First-principles data

CH3C(CH3)O* → CH3C(CH2)O* + H* on W(110) by rev-vdW-DF2 -> C-H distance in the transition state (breaking bond) 1.50 Å, magnitude of the transition state's imaginary frequency (rigid slab) 932 cm-1, net Bader charge on the adsorbate in the transition state -1.07 e, zero-point correction to the forward barrier -0.12 eV
reaction Rh(acac)(CO)2* → Rh(CH3C(O)CHC(CH2)O)(CO)2* + H* on Rh(111) precovered with 3.8 CO per nm², 1.57 nm² cell, acac: acetylacetonate by rev-vdW-DF2 -> C-H distance in the transition state (breaking bond) 1.45 Å, magnitude of the transition state's imaginary frequency (rigid slab) 752 cm-1, net Bader charge on the adsorbate in the transition state -0.14 e, zero-point correction to the forward barrier -0.14 eV
the reaction CCCH2CH2C(O)O* → CCCH2CHC(O)O* + H* on Ir(100) by rev-vdW-DF2 -> C-H distance in the transition state (breaking bond) 1.41 Å, magnitude of the transition state's imaginary frequency (rigid slab) 728 cm-1, net Bader charge on the adsorbate in the transition state -1.11 e, zero-point correction to the forward barrier -0.20 eV
the reaction Mo(C6H6)2* → Mo(cyclo[CCHCHCHCHCH])(C6H6)* + H* on Mo/Si-terminated tetragonal MoSi2(110) by rev-vdW-DF2 -> C-H distance in the transition state (breaking bond) 1.61 Å, magnitude of the transition state's imaginary frequency (rigid slab) 828 cm-1, net Bader charge on the adsorbate in the transition state -0.24 e, zero-point correction to the forward barrier -0.18 eV
surface decomposition of CH3CHCH* to CH3CCH* + H* on the Si termination of Mo5Si3(110) by rev-vdW-DF2 -> C-H distance in the transition state (breaking bond) 1.58 Å, magnitude of the transition state's imaginary frequency (rigid slab) 836 cm-1, net Bader charge on the adsorbate in the transition state -1.24 e, zero-point correction to the forward barrier -0.15 eV
reaction CoCp(CO)2* → Co(cyclo[CCHCHCHCH])(CO)2* + H* on Co/Si-terminated CoSi(100) precovered with 5.1 CH3 per nm², 1.56 nm² cell by rev-vdW-DF2 -> C-H distance in the transition state (breaking bond) 1.49 Å, magnitude of the transition state's imaginary frequency (rigid slab) 533 cm-1, net Bader charge on the adsorbate in the transition state -0.59 e, zero-point correction to the forward barrier -0.15 eV
CH3OH(ads) → CH2OH(ads) + H(ads) on Ru(0001) at a C2H5 precoverage of 5.9 nm⁻², 1.02 nm² cell by rev-vdW-DF2 (remark: the barrier may be too high, as the path starts above the reactants' lowest state) -> C-H distance in the transition state (breaking bond) 1.59 Å, magnitude of the transition state's imaginary frequency (rigid slab) 815 cm-1, net Bader charge on the adsorbate in the transition state -0.18 e, zero-point correction to the forward barrier -0.16 eV
the reaction Zr(N(CH3)2)4* → Zr(CH3NCH2)(N(CH3)2)3* + H* on Al-terminated D023-ZrAl3(110) by rev-vdW-DF2 (remark: the barrier may be too low, as DFT didn't follow the whole path) -> C-H distance in the transition state (breaking bond) 1.61 Å, magnitude of the transition state's imaginary frequency (rigid slab) 1010 cm-1, net Bader charge on the adsorbate in the transition state -1.56 e, zero-point correction to the forward barrier -0.18 eV